Calculations on an H atom (of a hydroxyl; nearest O at 0.978 and 1.81 Å; its O has Zn at 2.00 Å (which has 4 O), Zn at 2.03 Å (4 O), Zn at 2.04 Å (4 O)) at interstitial H (charge +1; as a hydroxyl; nearest metals Zn at 2.3 Å, Zn at 2.6 Å, Zn at 2.6 Å, Zn at 2.7 Å and Ga at 2.8 Å) in amorphous InGaZnO4 with HSE06 on r²SCAN geometries (remark: such values missed their lab check, which had only other elements; a learned potential made the glass) yield a ²H quadrupolar coupling constant (C_Q) of 0.253 MHz and an asymmetry parameter of the nuclear quadrupole interaction of 0.04.